Calculated properties

W4Ti in R-3m was studied in LAK, where its near-Fermi-level density of states (DOS, window half-width ≈ 0.2 eV) equals 0.452 states/eV per atom.
Within DFT (PBE), KLiBr3 in #167 is found to have a near-Fermi-level density of states (DOS, window half-width ≈ 0.2 eV) of 1.105 states/eV per atom.
Within revPBE, RuB4 in #58 (at a pressure of 4 GPa) is found to have a near-Fermi-level density of states (DOS, window half-width ≈ 0.2 eV) of 0.241 states/eV per atom.
Within DFT (PBEsol), Ta2MoCN2 in #187 is found to have a near-Fermi-level density of states (DOS, window half-width ≈ 0.2 eV) of 0.316 states/eV per atom, a ħω_p (directional average) of 2.688 eV, an in-plane Drude plasma frequency of 3.224 eV, a product of resistivity and electron mean free path, averaged over directions of 21.05 10⁻¹⁶ Ω m² and a (ρλ)_ab of 14.68 10⁻¹⁶ Ω m².